DFT results

When Ni3Sb/aluminum nitride (0001) is calculated with r²SCAN, the areal energy density of the interface is 1.93 J/m2.

We ran r²SCAN on a-B0.9Al0.1O1.29N0.14 in contact with gallium nitride (remark: a learned potential made the glass) and found that its gate insulator density ρ_ins is 1.712 g/cc and its electronic contribution to the insulator's dielectric constant is 2.125.